[DFT-r2SCAN] Sc2MgRh2 [P4/mbm]: number of electrons in occupied 3d states per Sc atom = 1.8, band center ε_3d − E_F of occupied Sc states = -2.38 eV, number of electrons in occupied 4d states per Rh atom = 8.6, band center ε_4d − E_F of occupied Rh states = -2.60 eV
[r2SCAN+rVV10] monoclinic Sr2SnSe3 [No. 15]: number of electrons in occupied 5s states per Sn atom = 1.9, centre of gravity of the occupied Sn 5s states with respect to the top of the valence band = -5.39 eV, number of electrons in occupied 5p states per Sn atom = 1.7, number of electrons in occupied 4p states per Se atom = 5.1, centre of gravity of the occupied Se 4p states with respect to the top of the valence band = -2.12 eV
[DFT-r2SCAN] tetragonal RhCu5Au4 [No. 123]: number of electrons in occupied 4d states per Rh atom = 8.4, band center ε_4d − E_F of occupied Rh states = -2.27 eV, number of electrons in occupied 3d states per Cu atom = 9.8, band center ε_3d − E_F of occupied Cu states = -2.54 eV, number of electrons in occupied 5d states per Au atom = 9.7, band center ε_5d − E_F of occupied Au states = -4.90 eV
[DFT-r2SCAN] tetragonal LaRhPN [No. 129]: number of electrons in occupied 3p states per P atom = 2.9, band center ε_3p − E_F of occupied P states = -5.96 eV, number of electrons in occupied 2p states per N atom = 4.0, band center ε_2p − E_F of occupied N states = -4.65 eV
[r2SCAN+rVV10] trigonal Sr9Sb3N2 [No. 164]: number of electrons in occupied 5s states per Sb atom = 1.8, band center ε_5s − E_F of occupied Sb states = -9.89 eV, number of electrons in occupied 5p states per Sb atom = 4.9, band center ε_5p − E_F of occupied Sb states = -3.10 eV, number of electrons in occupied 2p states per N atom = 4.9, band center ε_2p − E_F of occupied N states = -2.98 eV
[DFT-r2SCAN] K2BaSb2O7 [I4/mmm]: number of electrons in occupied 5p states per Sb atom = 1.1, centre of gravity of the occupied Sb 5p states with respect to the top of the valence band = -4.76 eV, number of electrons in occupied 2p states per O atom = 5.2, centre of gravity of the occupied O 2p states with respect to the top of the valence band = -1.94 eV
[r2SCAN+U] BaFe3(PO4)3 [Imma]: number of electrons in occupied 2p states per O atom = 5.1, centre of gravity of the occupied O 2p states with respect to the top of the valence band = -4.69 eV
[r2SCAN+rVV10] Sm(IO3)3·2H2O [P-1]: number of electrons in occupied 2p states per O atom = 4.9, centre of gravity of the occupied O 2p states with respect to the top of the valence band = -2.32 eV
[DFT-r2SCAN] TaWMo2 [Imm2]: number of electrons in occupied 5d states per Ta atom = 3.9, band center ε_5d − E_F of occupied Ta states = -2.53 eV, number of electrons in occupied 5d states per W atom = 4.9, band center ε_5d − E_F of occupied W states = -2.67 eV, number of electrons in occupied 4d states per Mo atom = 5.2, band center ε_4d − E_F of occupied Mo states = -2.60 eV
[DFT-r2SCAN] rhombohedral La2MnIr3 [No. 166]: number of electrons in occupied 5d states per Ir atom = 8.0, band center ε_5d − E_F of occupied Ir states = -2.67 eV
[DFT-r2SCAN] Ag3Co(CN)6 [P-31m]: number of electrons in occupied 2p states per N atom = 3.7, centre of gravity of the occupied N 2p states with respect to the top of the valence band = -3.64 eV
[DFT-r2SCAN] monoclinic ScZrAg6 [No. 12]: number of electrons in occupied 3d states per Sc atom = 1.8, band center ε_3d − E_F of occupied Sc states = -2.13 eV, number of electrons in occupied 4d states per Zr atom = 3.2, band center ε_4d − E_F of occupied Zr states = -2.20 eV, number of electrons in occupied 4d states per Ag atom = 9.8, band center ε_4d − E_F of occupied Ag states = -5.20 eV
[DFT-r2SCAN] titanite-type CaAlSiO4F: number of electrons in occupied 3p states per Al atom = 0.6, centre of gravity of the occupied Al 3p states with respect to the top of the valence band = -4.78 eV, number of electrons in occupied 3p states per Si atom = 0.9, centre of gravity of the occupied Si 3p states with respect to the top of the valence band = -3.90 eV, number of electrons in occupied 2p states per O atom = 5.2, centre of gravity of the occupied O 2p states with respect to the top of the valence band = -2.26 eV
[DFT-r2SCAN] orthorhombic Ti2Ir5Si [No. 55]: number of electrons in occupied 3d states per Ti atom = 2.8, band center ε_3d − E_F of occupied Ti states = -3.42 eV, number of electrons in occupied 5d states per Ir atom = 8.0, band center ε_5d − E_F of occupied Ir states = -3.77 eV, number of electrons in occupied 3p states per Si atom = 2.9, band center ε_3p − E_F of occupied Si states = -5.38 eV
[DFT-r2SCAN] rhombohedral Fe3S8 [No. 148]: number of electrons in occupied 3d states per Fe atom = 6.8, band center ε_3d − E_F of occupied Fe states = -1.99 eV, number of electrons in occupied 3p states per S atom = 4.3, band center ε_3p − E_F of occupied S states = -4.55 eV
[DFT-r2SCAN] Ca2Pd3Ga4Si [P-4m2]: number of electrons in occupied 4d states per Pd atom = 9.3, band center ε_4d − E_F of occupied Pd states = -3.54 eV, number of electrons in occupied 4s states per Ga atom = 1.2, band center ε_4s − E_F of occupied Ga states = -6.58 eV, number of electrons in occupied 4p states per Ga atom = 2.3, band center ε_4p − E_F of occupied Ga states = -3.14 eV
[DFT-r2SCAN] tetragonal Mg6CuGa [No. 139]: number of electrons in occupied 3d states per Cu atom = 9.8, band center ε_3d − E_F of occupied Cu states = -3.21 eV, number of electrons in occupied 4s states per Ga atom = 1.7, band center ε_4s − E_F of occupied Ga states = -6.45 eV, number of electrons in occupied 4p states per Ga atom = 3.7, band center ε_4p − E_F of occupied Ga states = -2.87 eV
[DFT-r2SCAN] ScMnSi [P4/nmm]: number of electrons in occupied 3d states per Sc atom = 1.9, band center ε_3d − E_F of occupied Sc states = -1.91 eV, number of electrons in occupied 3d states per Mn atom = 5.7, band center ε_3d − E_F of occupied Mn states = -3.10 eV, number of electrons in occupied 3p states per Si atom = 3.5, band center ε_3p − E_F of occupied Si states = -3.01 eV
[DFT-r2SCAN] TlYV2O8 [I-4m2]: number of electrons in occupied 6s states per Tl atom = 0.7, centre of gravity of the occupied Tl 6s states with respect to the top of the valence band = -5.63 eV, number of electrons in occupied 6p states per Tl atom = 0.6, centre of gravity of the occupied Tl 6p states with respect to the top of the valence band = -3.43 eV, number of electrons in occupied 4d states per Y atom = 1.1, centre of gravity of the occupied Y 4d states with respect to the top of the valence band = -2.56 eV
[DFT-r2SCAN] Sc2Mn4Ni3C3 [C2/c]: number of electrons in occupied 3d states per Sc atom = 1.9, band center ε_3d − E_F of occupied Sc states = -2.76 eV, number of electrons in occupied 3d states per Mn atom = 5.7, band center ε_3d − E_F of occupied Mn states = -2.82 eV, number of electrons in occupied 3d states per Ni atom = 8.8, band center ε_3d − E_F of occupied Ni states = -2.00 eV
[DFT-r2SCAN] YCu9Sn2 [P4/mbm]: number of electrons in occupied 5p states per Sn atom = 3.3, band center ε_5p − E_F of occupied Sn states = -3.68 eV
[DFT-r2SCAN] monoclinic LiSbSiO5 [No. 15]: number of electrons in occupied 5s states per Sb atom = 0.6, centre of gravity of the occupied Sb 5s states with respect to the top of the valence band = -8.72 eV, number of electrons in occupied 5p states per Sb atom = 1.1, centre of gravity of the occupied Sb 5p states with respect to the top of the valence band = -5.28 eV, number of electrons in occupied 3p states per Si atom = 0.9, centre of gravity of the occupied Si 3p states with respect to the top of the valence band = -4.17 eV
[DFT-r2SCAN] tetragonal MgIrPd2B [No. 123]: number of electrons in occupied 5d states per Ir atom = 8.2, band center ε_5d − E_F of occupied Ir states = -2.66 eV, number of electrons in occupied 4d states per Pd atom = 9.3, band center ε_4d − E_F of occupied Pd states = -3.39 eV, number of electrons in occupied 2p states per B atom = 2.5, band center ε_2p − E_F of occupied B states = -4.96 eV
[DFT-r2SCAN] Tutton salt Cs2Zn(SO4)2·6H2O: number of electrons in occupied 3p states per S atom = 1.2, centre of gravity of the occupied S 3p states with respect to the top of the valence band = -5.59 eV, number of electrons in occupied 2p states per O atom = 5.0, centre of gravity of the occupied O 2p states with respect to the top of the valence band = -3.02 eV
[r2SCAN+U] Ni5Ti(PO4)6 [R3]: number of electrons in occupied 3d states per Ni atom = 8.1, band center ε_3d − E_F of occupied Ni states = -2.85 eV, number of electrons in occupied 3d states per Ti atom = 1.9, band center ε_3d − E_F of occupied Ti states = -4.36 eV, number of electrons in occupied 3p states per P atom = 1.0, band center ε_3p − E_F of occupied P states = -5.36 eV
[r2SCAN+rVV10] monoclinic SrAt3 [No. 11]: number of electrons in occupied 6p states per At atom = 5.4, band center ε_6p − E_F of occupied At states = -2.48 eV
[DFT-r2SCAN] tetragonal ZrTi2Pd4Sb4 [No. 121]: number of electrons in occupied 5s states per Sb atom = 1.6, centre of gravity of the occupied Sb 5s states with respect to the top of the valence band = -9.58 eV, number of electrons in occupied 5p states per Sb atom = 3.7, centre of gravity of the occupied Sb 5p states with respect to the top of the valence band = -2.88 eV
[DFT-r2SCAN] CsAgF2 [Cmcm]: number of electrons in occupied 5p states per Cs atom = 5.9, centre of gravity of the occupied Cs 5p states with respect to the top of the valence band = -7.21 eV, number of electrons in occupied 4d states per Ag atom = 9.9, centre of gravity of the occupied Ag 4d states with respect to the top of the valence band = -1.41 eV, number of electrons in occupied 2p states per F atom = 5.8, centre of gravity of the occupied F 2p states with respect to the top of the valence band = -3.17 eV
[DFT-r2SCAN] cubic Bi12SbO20 [No. 197]: number of electrons in occupied 6s states per Bi atom = 1.7, band center ε_6s − E_F of occupied Bi states = -11.18 eV, number of electrons in occupied 6p states per Bi atom = 1.4, band center ε_6p − E_F of occupied Bi states = -6.22 eV, number of electrons in occupied 5s states per Sb atom = 0.8, band center ε_5s − E_F of occupied Sb states = -10.49 eV
[DFT-r2SCAN] hexagonal CoNi6Cu2 [No. 187]: number of electrons in occupied 3d states per Co atom = 7.7, band center ε_3d − E_F of occupied Co states = -3.11 eV, number of electrons in occupied 3d states per Ni atom = 8.8, band center ε_3d − E_F of occupied Ni states = -2.14 eV, number of electrons in occupied 3d states per Cu atom = 9.8, band center ε_3d − E_F of occupied Cu states = -3.03 eV
[DFT-r2SCAN] orthorhombic ScRhAl2 [No. 62]: number of electrons in occupied 3d states per Sc atom = 1.8, band center ε_3d − E_F of occupied Sc states = -2.11 eV, number of electrons in occupied 4d states per Rh atom = 8.5, band center ε_4d − E_F of occupied Rh states = -3.16 eV, number of electrons in occupied 3p states per Al atom = 2.3, band center ε_3p − E_F of occupied Al states = -3.22 eV
[r2SCAN+rVV10] monoclinic BaZrS3 [No. 9]: number of electrons in occupied 5p states per Ba atom = 6.0, centre of gravity of the occupied Ba 5p states with respect to the top of the valence band = -12.60 eV, number of electrons in occupied 4d states per Zr atom = 2.7, number of electrons in occupied 3p states per S atom = 4.9, centre of gravity of the occupied S 3p states with respect to the top of the valence band = -2.13 eV